{"compound": "amorphous HfO2 with 6.7 F per nm²", "system": "bis(ethylcyclopentadienyl)ruthenium adsorbed on a full inhibitor layer of aniline (bound by aniline → aniline*; 3.3 per nm²), 1.19 nm² cell", "method": "transition-state theory on HSE06-D3(BJ)//r²SCAN+rVV10", "remark": "not checked against measurements; one patch of a glass that a learned potential made; the slab has a lower form; with estimated vibrations", "activation energy of non-dissociative desorption at 250 °C (Arrhenius) [eV]": 0.78, "log10 of the rate constant for non-dissociative desorption in s⁻¹ at 150 °C": 8.9, "log10 of the rate constant for non-dissociative desorption in s⁻¹ at 250 °C": 10.7, "log10 of the rate constant for non-dissociative desorption in s⁻¹ at 350 °C": 11.9}
{"compound": "non-crystalline SiO₂ with 4.1 surface OH groups per square nanometer", "system": "HfCl4 adsorbed on a full inhibitor layer of (dimethylamino)dimethyl(3,3,3-trifluoropropyl)silane (bound by SiMe2(C2H4CF3)(NMe2) + H* → SiC5H10F3* + C2H7N; 2.1 per nm²), 1.45 nm² surface unit cell, gas-phase pressure of 10 Pa", "method": "transition-state theory on r²SCAN+rVV10", "remark": "not checked against measurements; one patch of a glass that a learned potential made; the slab has a lower form; with estimated vibrations", "log10 θeq of the intact molecule at 250 °C, neglecting reactions": -6.7}
{"compound": "bare TiN(100)", "system": "reaction [C6H5O]* + MoCl5 → Cl* + [C6H5O]MoCl4 at a full inhibitor layer of phenol (bound by phenol → C6H5O* + ½ H2; 5.6 per nm²), 1.78 nm² cell, gas at 10 Pa", "method": "transition-state theory on optB88-vdW//r²SCAN+rVV10", "remark": "not checked against measurements; from a constrained structure, not a true saddle; its electronic state is in doubt; the adsorbed precursor is ionized, so this holds only at about one per cell; the final products' energy is unknown; with estimated vibrations", "base-10 logarithm of the per-site net rate in s⁻¹ at 250 °C, assuming no competing reactions": -52.6, "base-10 logarithm of the per-site net rate in s⁻¹ at 400 °C, assuming no competing reactions": -41.4, "base-10 logarithm of the per-site net rate in s⁻¹ at 550 °C, assuming no competing reactions": -34.2}
{"compound": "bare W(110) slab", "system": "reaction C3H7O* → C3H6O + H* at a full inhibitor layer of isopropanol (bound by iPrOH → C3H7O* + ½ H2; 4.0 per nm²), 1.48 nm² supercell", "method": "RPBE//r²SCAN+rVV10", "remark": "r2SCAN+rVV10 missed its lab check on layers' densities and losses", "activation barrier [eV]": 1.15, "E_rxn, adsorbed final state [eV]": 0.54, "ΔE_rxn to the separated products [eV]": 0.00, "desorption energy of the gaseous by-product [eV]": -0.54}